Simulation summary

| Formula | Space group | Functional | Result |
|---|---|---|---|
| AuRbF2 | P6_3/mmc, #194 | r²SCAN | minimum Au–F interatomic distance 1.98 Å; minimum Rb–F interatomic distance 2.78 Å |
| MgTi2Pd3 | P4/mmm | r²SCAN | minimum Ti–Pd interatomic distance 2.74 Å; minimum Mg–Pd interatomic distance 2.77 Å |
| AlYCa | P6_3/mmc, #194 | r²SCAN | minimum Y–Al interatomic distance 3.06 Å; shortest Ca–Ca distance 3.38 Å |
| SnAu2Ca3 | P4/mmm, #123 | r²SCAN | minimum Ca–Au interatomic distance 3.12 Å; minimum Ca–Sn interatomic distance 3.31 Å |
| BiRh2Te2 | P63/mmc | r²SCAN+rVV10 | minimum Rh–Te interatomic distance 2.65 Å; minimum Bi–Rh interatomic distance 2.74 Å |
| NpLi5O6 | C2/m, #12 | r²SCAN | minimum Np–O interatomic distance 1.97 Å; minimum Li–O interatomic distance 2.10 Å |
| SnGaMg | I4mm, #107 | r²SCAN | minimum Mg–Ga interatomic distance 2.94 Å; minimum Ga–Sn interatomic distance 3.09 Å |
| NaB3H8 | Pmmn | r²SCAN+rVV10 | minimum B–H interatomic distance 1.20 Å; minimum Na–H interatomic distance 2.31 Å |
| TcLi2O3 | C2/c, #15 | r²SCAN | minimum Tc–O interatomic distance 1.99 Å; minimum Li–O interatomic distance 2.01 Å |
| CoUI6 | P-1 | r²SCAN+U+rVV10 | minimum Co–I interatomic distance 2.82 Å; minimum U–I interatomic distance 2.99 Å |
| Np2K3O5F2 | Cmcm, #63 | r²SCAN+U | minimum Np–O interatomic distance 2.09 Å; minimum Np–F interatomic distance 2.33 Å; minimum K–F interatomic distance 2.58 Å; minimum K–O interatomic distance 2.90 Å |
| Na3Sc2P3O12 | Cc, #9 | r²SCAN | minimum P–O interatomic distance 1.53 Å; minimum Sc–O interatomic distance 2.02 Å; minimum Na–O interatomic distance 2.34 Å |
| HfCu2Se3 | P2_1/m, #11 | r²SCAN+rVV10 | minimum Cu–Se interatomic distance 2.45 Å; minimum Hf–Se interatomic distance 2.50 Å |
| Cr4Cu3CaO12 | Im-3, #204 | r²SCAN+U | minimum Cu–O interatomic distance 1.86 Å; minimum Cr–O interatomic distance 1.94 Å; minimum Ca–O interatomic distance 2.57 Å |
| TiZn2O4 | C2, #5 | r²SCAN | minimum Ti–O interatomic distance 1.89 Å; minimum Zn–O interatomic distance 1.95 Å |
| SnCu | Pnma, #62 | r²SCAN | shortest Cu–Cu distance 2.49 Å; minimum Cu–Sn interatomic distance 2.69 Å |
| Cu2OF2 | Ibam | r²SCAN+U | minimum Cu–O interatomic distance 1.91 Å; minimum Cu–F interatomic distance 1.95 Å |
| HfMn2Na3S6 | C2/m, #12 | r²SCAN | minimum Mn–S interatomic distance 2.47 Å; minimum Hf–S interatomic distance 2.53 Å; minimum Na–S interatomic distance 2.82 Å |
| Ca2K3SbO6 | C2/m, #12 | r²SCAN | minimum Sb–O interatomic distance 2.04 Å; minimum Ca–O interatomic distance 2.37 Å; minimum K–O interatomic distance 2.66 Å |
| AgSe | Cmcm | r²SCAN+rVV10 | shortest Se–Se distance 2.35 Å; minimum Ag–Se interatomic distance 2.51 Å |
| Mn2CrSe3S | Cm | r²SCAN | minimum Cr–S interatomic distance 2.39 Å; minimum Mn–S interatomic distance 2.42 Å; minimum Cr–Se interatomic distance 2.51 Å |
| FeSr2SbO6 | P-1, #2 | r²SCAN+U | minimum Sb–O interatomic distance 1.98 Å; minimum Fe–O interatomic distance 2.01 Å; minimum Sr–O interatomic distance 2.54 Å |
| Ca2Na2F7 | P-4m2, #115 | r²SCAN | minimum Na–F interatomic distance 2.19 Å; shortest F–F distance 2.22 Å; minimum Ca–F interatomic distance 2.33 Å |
| Zn2HgCs2Se4 | C2/m, #12 | r²SCAN+rVV10 | minimum Zn–Se interatomic distance 2.44 Å; minimum Hg–Se interatomic distance 2.78 Å; minimum Cs–Se interatomic distance 3.62 Å |
| Np2RhKS4 | Cmcm, #63 | r²SCAN | minimum Rh–S interatomic distance 2.33 Å; minimum Np–S interatomic distance 2.73 Å; minimum K–S interatomic distance 3.14 Å |
| Ba2AgAu3Sb4 | P-4m2 | r²SCAN+rVV10 | minimum Au–Sb interatomic distance 2.70 Å; minimum Ag–Sb interatomic distance 2.83 Å; minimum Ba–Ag interatomic distance 3.65 Å |
| AlCu3 | Immm, #71 | r²SCAN | minimum Cu–Al interatomic distance 2.55 Å; shortest Cu–Cu distance 2.55 Å |
| In2Pd6H | Fm-3m, #225 | r²SCAN | minimum Pd–H interatomic distance 2.02 Å; minimum Pd–In interatomic distance 2.84 Å |
| AlFe10B3 | Fm-3m, #225 | r²SCAN | minimum Fe–B interatomic distance 2.10 Å; minimum Fe–Al interatomic distance 2.49 Å |
| Cr2Ca3O8 | C2, #5 | r²SCAN+U | minimum Cr–O interatomic distance 1.67 Å; minimum Ca–O interatomic distance 2.28 Å |
| Fr2TlYF6 | Fm-3m | r²SCAN | minimum Y–F interatomic distance 2.17 Å; minimum Tl–F interatomic distance 2.68 Å; minimum Fr–F interatomic distance 3.44 Å |
| Ga4Cu | Cmmm, #65 | r²SCAN | minimum Cu–Ga interatomic distance 2.54 Å |